Computed values

formula  space group  case  theory  formation energy [eV/atom]
La8Cu7VO24  Pm-3m, #221  -  r2SCAN+U  -2.40
WRu3  Pm-3m  no spin  r2SCAN  -0.01
HfFe3  P3m1, #156  -  r2SCAN  -0.17
LiPd2Be  Fm-3m, #225  -  r2SCAN  -0.54